First-principles data

formula & system & functional & remark & energy of the pre-reaction complex relative to the gas-phase molecule and the bare glass [eV] \\
\hline
a-SiO$_{2}$ & reaction Si-O + HCl → Si-Cl + H-O of one molecule with one Si-O bond, for one representative 1.62 Å Si–O bond, attacked Si coordinated by 4 O, leaving O by 2 Si, Si–O–Si angle 142° & r2SCAN on r2SCAN+rVV10 geometries & not checked against measurements; a learned potential made the glass & -0.10 \\
borophosphosilicate glass with three B and two P to 14 Si (modelled as Si28B6P4O75) & reaction B-O + HCl → B-Cl + H-O of one molecule with one B-O bond, at one 1.38 Å bond picked as typical, with the attacked B bonded to 3 O, and the leaving O to 1 B and 1 P at an angle of 142° to the bond & rev-vdW-DF2 on r2SCAN+rVV10 geometries & not checked against measurements; the glass is a bond-switching model & -0.13 \\